intermetallic Mn2CoSn (space group F-43m) by revTPSS → density of states within about 0.2 eV of the Fermi level 1.050 states/eV per atom, mean Fermi velocity 2.481 10⁵ m/s, spin polarisation near the Fermi level -57.39 %, largest spin moment on one atom 3.418 μB
intermetallic Y3Co2Ga (space group P4/mmm) by r2SCAN+rVV10 → density of states within about 0.2 eV of the Fermi level 0.495 states/eV per atom, spin polarisation near the Fermi level -2.86 %, largest spin moment on one atom 1.528 μB
titanium selenide Ti2Se (space group P6_3/mmc), constrained to the Ti2S lattice by HSE → density of states within about 0.2 eV of the Fermi level 0.357 states/eV per atom
intermetallic MoCuNi2 (space group I-4m2) by r²SCAN → density of states within about 0.2 eV of the Fermi level 0.947 states/eV per atom, mean Fermi velocity 2.292 10⁵ m/s, Drude plasma energy (mean over directions) 3.729 eV, Drude plasma energy (in the basal plane) 4.393 eV, Drude plasma energy (along c) 1.766 eV, resistivity times mean free path, ρλ (mean over directions) 10.05 10⁻¹⁶ Ω m²
calcium magnesium antimonide CaMgSb (space group I4/mmm) by optB88-vdW → density of states within about 0.2 eV of the Fermi level 0.214 states/eV per atom
B2 CoGa (space group Pm-3m), uniaxial strain ε = +2% along [001] by HSE → density of states within about 0.2 eV of the Fermi level 0.319 states/eV per atom, mean Fermi velocity 3.787 10⁵ m/s, energy relative to the unstrained cell 2.957 meV/atom, uniaxial stress, positive in tension 3.543 GPa
TlTeS (space group Cmcm), at 4.5 GPa by LDA (remark: doubtful) → density of states within about 0.2 eV of the Fermi level 0.376 states/eV per atom
CSi5 (space group Imm2) by r²SCAN → density of states within about 0.2 eV of the Fermi level 0.044 states/eV per atom
palladium nickel oxide PdNiO2 (space group R-3m), (0001)-plane biaxial strain: +0.5% by r2SCAN-L → density of states within about 0.2 eV of the Fermi level 0.617 states/eV per atom, mean Fermi velocity 2.960 10⁵ m/s, energy relative to the unstrained cell 0.350 meV/atom, mean in-plane stress, positive in tension 1.474 GPa
intermetallic HfTiRu2 (space group Fm-3m), (001)-plane biaxial strain: +1.2% by rSCAN → density of states within about 0.2 eV of the Fermi level 0.194 states/eV per atom
Nb3Mo5 (space group Cmmm) by GAM → density of states within about 0.2 eV of the Fermi level 0.529 states/eV per atom
intermetallic AgCu2AuSn2 (space group I4mm), shear strain of +3.6% between the [110] and [001] directions by MS0 → density of states within about 0.2 eV of the Fermi level 0.302 states/eV per atom